DFT results

## MoZnO4 [C2/m], neutral Zn monovacancy (site 2 of 2), calculated in a cell of 24 atoms
HSE06 hybrid DFT results
average nearest-neighbor outward relaxation at the defect site: 0.183 Å
maximum host-atom displacement Δr_max: 1.246 Å

## BaAs2P [C2/m]
HSE06 hybrid DFT results
computed largest spacing between adjacent energy levels near the Fermi level: 0.951 eV
computed HOMO-LUMO gap: 0.951 eV

## CdSiP2 chalcopyrite
HSE06 hybrid DFT results
a: 5.693 Å
unit cell dimension c: 10.48 Å
observed: a = 5.678, c = 10.423 Å (tetragonal)

## PdScP [P31m], neutral antisite Sc on the Pd sublattice, calculated in a cell of 27 atoms
OFR2 results
mean density of states in a window of roughly ±0.4 eV centred on EF: 0.398 states/eV per atom